DFT results

## m-HfO₂, silver in an interstitial position (Agᵢ), spin-polarized, total moment 1 μB at charge state 0 and 0 μB at charge state -1
HSE06 results
remark: one charge is never the lowest (negative U); such energies were too low in their lab check
vertical emission energy if radiative (electron capture at charge 0): 0.06 eV
vertical photoionization energy (electron release from charge -1): 2.55 eV